Calculated properties

compound  case  functional  remark  kinetic energy of the projectile (at 1.2 fs) [eV]  kinetic energy of the projectile (at 7.1 fs) [eV]  kinetic energy of the projectile (at 13.1 fs) [eV]  kinetic energy of the projectile (at 19.1 fs) [eV]  kinetic energy of the projectile (at 25.9 fs) [eV]  kinetic energy of the projectile (at 27.2 fs) [eV]
Si(100)-(2×1), with one H on each dimer atom, after adding 5.1 HF per nm²  one impact of a neutral 25 eV Ar atom, along the surface normal, aiming point 0.1 Å from the uppermost Si atom, trajectory missing H 1.0 Å above the top by 1.17 Å and H 0.5 Å above the top by 1.29 Å, 0 K slab, depth d > 0 below the host's highest atom, d < 0 above it  r2SCAN molecular dynamics  one trajectory, not a mean  25.00  24.78  23.42  19.40  7.34  5.06